Simulation summary

| Crystal | Space group | Method | Result |
|---|---|---|---|
| Ir2ZnB | P63/mmc | DFT-r2SCAN | unscreened Drude plasma energy 7.55 eV; minimum Drude plasma frequency over polarization directions 7.11 eV; lowest plasmon frequency 17.80 eV; αs (opaque sample) 33 %; luminous transmittance T_lum for a 10 nm thin film 22 %; spectral extent of optical hyperbolicity 0.00 eV |
| Sr2CuZn4Ga3 | P-4m2 | DFT-r2SCAN | unscreened Drude plasma energy 5.01 eV; minimum Drude plasma frequency over polarization directions 4.30 eV; lowest plasmon frequency 11.98 eV; −Re(ε)/Im(ε) at a wavelength of 633 nm 0.28; αs (opaque sample) 34 %; luminous transmittance T_lum for a 10 nm thin film 23 % |
| VWMn2 | P4/mmm | DFT-r2SCAN | unscreened Drude plasma energy 5.31 eV; minimum Drude plasma frequency over polarization directions 4.92 eV; lowest plasmon frequency 16.77 eV; αs (opaque sample) 42 %; luminous transmittance T_lum for a 10 nm thin film 24 %; spectral extent of optical hyperbolicity 0.00 eV |
| W2Pd3Pt | Pmm2 | DFT-r2SCAN | unscreened Drude plasma energy 5.40 eV; minimum Drude plasma frequency over polarization directions 3.48 eV; αs (opaque sample) 39 %; luminous transmittance T_lum for a 10 nm thin film 15 %; spectral extent of optical hyperbolicity 0.08 eV; average interband ε₂ between 800 and 2500 nm 33 |
| Hf6PdSe2 | P-62m | DFT-r2SCAN | unscreened Drude plasma energy 3.05 eV; minimum Drude plasma frequency over polarization directions 1.16 eV; lowest plasmon frequency 18.90 eV; −Re(ε)/Im(ε) at a wavelength of 633 nm 0.09; αs (opaque sample) 41 %; luminous transmittance T_lum for a 10 nm thin film 21 % |
| CaRhAl5 | P4/mmm | DFT-r2SCAN | unscreened Drude plasma energy 4.83 eV; minimum Drude plasma frequency over polarization directions 4.17 eV; lowest plasmon frequency 15.53 eV; −Re(ε)/Im(ε) at a wavelength of 633 nm 0.16; αs (opaque sample) 39 %; luminous transmittance T_lum for a 10 nm thin film 20 % |
| TcAuAl2 | P4/mmm | DFT-r2SCAN | unscreened Drude plasma energy 5.10 eV; minimum Drude plasma frequency over polarization directions 5.02 eV; lowest plasmon frequency 20.86 eV; αs (opaque sample) 50 %; luminous transmittance T_lum for a 10 nm thin film 34 %; spectral extent of optical hyperbolicity 0.00 eV |
| MoNiB2 | P2_1/m | DFT-r2SCAN | unscreened Drude plasma energy 4.10 eV; minimum Drude plasma frequency over polarization directions 3.34 eV; lowest plasmon frequency 22.95 eV; αs (opaque sample) 44 %; luminous transmittance T_lum for a 10 nm thin film 21 %; spectral extent of optical hyperbolicity 0.00 eV |
| YbF2 | P42/mnm | DFT-r2SCAN | unscreened Drude plasma energy 1.66 eV; lowest plasmon frequency 1.10 eV; above-plasmon transparency window width 1.16 eV; αs (opaque sample) 83 %; luminous transmittance T_lum for a 10 nm thin film 88 %; spectral extent of optical hyperbolicity 0.00 eV |
| Sc2FeAuC | P4/mmm | DFT-r2SCAN | unscreened Drude plasma energy 3.30 eV; minimum Drude plasma frequency over polarization directions 2.98 eV; lowest plasmon frequency 8.65 eV; αs (opaque sample) 49 %; luminous transmittance T_lum for a 10 nm thin film 29 %; spectral extent of optical hyperbolicity 0.00 eV |
| LaPd2Al10 | Fmmm | DFT-r2SCAN | unscreened Drude plasma energy 5.14 eV; minimum Drude plasma frequency over polarization directions 4.19 eV; lowest plasmon frequency 15.00 eV; −Re(ε)/Im(ε) at a wavelength of 633 nm 0.55; αs (opaque sample) 27 %; luminous transmittance T_lum for a 10 nm thin film 14 % |
| La3Zn9Ga2 | Immm | DFT-r2SCAN | unscreened Drude plasma energy 3.43 eV; minimum Drude plasma frequency over polarization directions 2.81 eV; lowest plasmon frequency 12.82 eV; −Re(ε)/Im(ε) at a wavelength of 633 nm 0.29; αs (opaque sample) 34 %; luminous transmittance T_lum for a 10 nm thin film 19 % |
| Ca6Au5P | Cmmm | DFT-r2SCAN | unscreened Drude plasma energy 3.80 eV; minimum Drude plasma frequency over polarization directions 2.86 eV; lowest plasmon frequency 10.86 eV; −Re(ε)/Im(ε) at a wavelength of 633 nm 0.68; αs (opaque sample) 40 %; luminous transmittance T_lum for a 10 nm thin film 39 % |
| Zr4As3 | I-43d | DFT-r2SCAN | unscreened Drude plasma energy 3.00 eV; lowest plasmon frequency 18.63 eV; −Re(ε)/Im(ε) at a wavelength of 633 nm 0.17; αs (opaque sample) 45 %; luminous transmittance T_lum for a 10 nm thin film 31 %; average interband ε₂ between 800 and 2500 nm 36 |
| BaSrMg2 | Fm-3m | DFT-r2SCAN | unscreened Drude plasma energy 3.38 eV; lowest plasmon frequency 7.76 eV; −Re(ε)/Im(ε) at a wavelength of 633 nm 0.21; αs (opaque sample) 39 %; luminous transmittance T_lum for a 10 nm thin film 36 %; average interband ε₂ between 800 and 2500 nm 22 |
| Mg3Zn2Ga3 | Cmcm | DFT-r2SCAN | unscreened Drude plasma energy 5.84 eV; minimum Drude plasma frequency over polarization directions 4.89 eV; lowest plasmon frequency 13.06 eV; −Re(ε)/Im(ε) at a wavelength of 633 nm 0.45; αs (opaque sample) 26 %; luminous transmittance T_lum for a 10 nm thin film 12 % |